formula, symmetry, system, functional, remark, calculated Eg [eV]
VSCl, C2/m, "sheet, 2 layers", HSE12s, "doubtful: the cells may be in different spin or electronic states, so their differences needn't come from the stated change", 2.53